Computed values

Within transition-state theory on optB88-vdW//r2SCAN+rVV10, HfCl4 adsorbed on a full inhibitor layer of iodoethane (bound by EtI → C2H4* + I* + ½ H2; 2.7 per nm²) on bare W(110) (1.48 nm² cell, gas at 10 Pa) (remark: not checked against measurements; with estimated vibrations) is found to have a log10 of the fractional coverage of physisorbed or chemisorbed intact molecules in equilibrium with the gas at 250 °C, not counting reactions of -7.6. Within r2SCAN-D4//ωB97X-D3(BJ), the gas-phase dissociative ionization e⁻ + MoCp(OMe) → MoCp + OCH3⁺ (rearranged) + 2 e⁻ (remark: not checked against measurements) is found to have a thermochemical threshold at 0 K of 12.14 eV. A Ga atom (neighbours O at 1.82, 1.86 and 1.89 Å; nearest metal Zn at 2.57 Å; 4.32 Å from the defect) with the most spin in its sphere at an O vacancy holding one H (charge 0; as H on metal; the missing O was bonded to 2 In and 2 Zn; nearest metals Zn at 1.9 Å, In at 2.1 Å, In at 2.3 Å, Zn at 2.4 Å and Ga at 2.7 Å) in amorphous In-Ga-Zn-O (In:Ga:Zn = 2:1:2) was studied in r2SCAN (remark: not checked against measurements; a learned potential made the glass; it may ionize in a larger cell; this method's Ga and In couplings were 30 to 70% too small in two measured radicals; the isotropic part lacks core polarization; this form is never the stable one in HSE06), where its isotropic hyperfine parameter for ⁶⁹Ga equals 2399 MHz, its gallium-69 principal hyperfine value of least magnitude equals 2328 MHz, its ⁶⁹Ga HFC tensor principal value of intermediate magnitude equals 2329 MHz and its largest-magnitude principal value of the ⁶⁹Ga hyperfine tensor equals 2541 MHz. Within r2SCAN+rVV10//rev-vdW-DF2, the reaction Ti(CH3)2Cp2* → Ti(CH3)Cp2* + CH3* on Si-terminated C54-TiSi2(111) (remark: this method puts whole depositions too far uphill) is found to have an energy change of the surface reaction, each species adsorbed on its own of -0.86 eV. Within r2SCAN + SOC, ScPdZn intermetallic [Cmcm, No. 63] (r2SCAN-relaxed structure, a < c < b) is found to have an areal ballistic conductance for transport normal to the (111) plane of 0.611 ×10¹⁵ S/m². Within rev-vdW-DF2//r2SCAN+rVV10, the reaction [C6H5S]* + MoO2Cl2 → Cl* + [C6H5S]MoO2Cl at a full inhibitor layer of benzenethiol (bound by PhSH + OH* → C6H5S* + H2O; 2.7 per nm²), less one molecule per cell, on amorphous Al2O3 with 7.2 OH per nm² (1.11 nm² cell) (remark: not checked against measurements; from a constrained structure, not a true saddle; one patch of a glass that a learned potential made; the slab has a lower form; the true top may be higher) is found to have an ETS relative to the separated reactants of -0.51 eV and an activation barrier from the adsorbed state of 0.67 eV. Within r2SCAN+rVV10, wurtzite-structure GaN containing 8.33 at.% zinc and 8.33 at.% hafnium relative to total cations ((0001) film, in-plane biaxial strain -2%, a single quasi-random Ga₄₀Zn₄Hf₄N₄₈ configuration) (remark: not checked against measurements) is found to have a kt² of 1.6 %. Within CCSD(T)//ωB97X-D3(BJ), the gas-phase electron-impact dissociative ionization e + SiHClBrI → SiHClBr⁺ + I + 2e (remark: not checked against measurements) is found to have a thermochemical threshold at 0 K of 10.76 eV. the gas-phase dissociative ionization e⁻ + AlMe(CF3) → Al(CF3) + CH3⁺ + 2 e⁻ was studied in PBE0-D3(BJ)//ωB97X-D3(BJ) (remark: not checked against measurements), where its thermochemical threshold at 0 K equals 11.95 eV. The reaction OH* + Hacac → acac* + H2O (Hacac = acetylacetone (enol)) on amorphous Ta₂O₅ film surface with an areal OH density of 4.7/nm² (1.27 nm² supercell, gas pressure 10 Pa) was studied in transition-state theory on ωB97M-V//r2SCAN+rVV10 (remark: r2SCAN+rVV10 missed its lab check on sticking probabilities; one patch of a glass that a learned potential made; the slab has a lower form), where its log10 of net reaction events per site per second at 150 °C, disregarding competing reactions equals 4.4, its log10 of net reaction events per site per second at 250 °C, disregarding competing reactions equals 4.4, its log10 of net reaction events per site per second at 350 °C, disregarding competing reactions equals 4.3 and its log10 of net reaction events per site per second at 450 °C, disregarding competing reactions equals 4.2. Al at the Σ5 (310)[001] symmetric tilt grain boundary in fcc Rh (one solute atom per 0.91 nm²) was studied in r2SCAN (remark: only its sign was checked against measurements), where its change in Griffith work of interfacial separation per solute atom (Rice-Wang, negative if embrittling), solute kept at the site where cleavage finds it equals 0.09 eV and its segregation-induced change in ideal work of fracture per unit area, solute staying at its as-cleaved site equals 0.02 J m-2. vacancy-compensated Zn-doped zinc-blende GaN (18.8% of cation sites substituted, 6.25% of N sites vacant) (stress-free, Ga₃₉Zn₉N₄₅ SQS supercell, one configuration) was studied in r2SCAN+rVV10, where its mean atomic charge of Ga from Bader analysis equals 1.63 e, its mean atomic charge of Zn from Bader analysis equals 1.04 e and its mean atomic charge of N from Bader analysis equals -1.62 e. gaseous Ta(OH) (name: hydroxotantalum) was studied in ωB97X-D3(BJ), where its harmonic frequency 1 of 3 (lowest to highest) equals 112 cm⁻¹, its harmonic frequency 2 of 3 (lowest to highest) equals 777 cm⁻¹ and its harmonic frequency 3 of 3 (lowest to highest) equals 4000 cm⁻¹. The O atom (of those within 4 Å) whose 1s level changes most at an O vacancy (charge 0) in amorphous In-Ga-Zn-O (In:Ga:Zn = 1:1:4) was studied in r2SCAN (remark: such values missed their lab check; a learned potential made the glass; some sites may ionize in a larger cell; some sites include a lasting rearrangement of the glass), where its average absolute ¹⁷O quadrupole coupling constant C_Q for 16 sites equals 3.03 MHz, its lowest absolute value of C_Q(¹⁷O) across 16 sites equals 1.22 MHz, its maximum absolute nuclear quadrupole coupling constant C_Q of oxygen-17 among 16 sites equals 5.45 MHz, its variability (1 SD) in the magnitude of the ¹⁷O QCC (C_Q) across 16 sites equals 1.21 MHz, its mean abs(C_Q) of ¹⁷O bonded to 1 Ga and 3 Zn (4 sites) equals 2.17 MHz and its size of the quadrupole coupling C_Q of ¹⁷O (mean over the 4 sites where it's bonded to 4 Zn) equals 2.17 MHz. a freestanding HfO₂ membrane with (100) faces and 6 cation layers, derived from the polar oIII polymorph (Pca2_1) (polar c axis, 1 O adsorbed as peroxide per 25 Å² cell on each surface) was studied in LDA on r2SCAN+rVV10 geometries (remark: not checked against measurements), where its γ_surf (mean of both faces, relative to the crystal and free O2 at 0 K) equals 1.67 J m-2, its energy with respect to the bulk monoclinic (P21/c) phase and isolated O₂ at 0 K equals 487.1 meV per cation, its relative energy of the parent bulk polymorph, referenced to bulk monoclinic P21/c equals 48.6 meV per cation, its E_ads per O bound as peroxide (vs. bare film + O₂, negative if favorable) equals -0.384 eV and its absolute value of the vacuum-level discontinuity across the film equals 0.00 eV. a freestanding ZrO₂ membrane with (101) faces and 8 cation layers, derived from the polar oIII polymorph (Pca2_1) (polar axis along c, 2 H₂O adsorbed on each surface and 1 H⁺ transferred from the positive to the negative surface per 37 Å² cell) was studied in r2SCAN+rVV10 (remark: not checked against measurements), where its average Bader charge per cation in cation layer 1 from the P+ surface equals 2.66 e, its average Bader charge per cation in cation layer 2 from the P+ surface equals 2.68 e, its average Bader charge per cation in cation layer 3 from the P+ surface equals 2.68 e, its average Bader charge per cation in cation layer 4 from the P+ surface equals 2.68 e, its average Bader charge per cation in cation layer 5 from the P+ surface equals 2.68 e and its average Bader charge per cation in cation layer 6 from the P+ surface equals 2.68 e.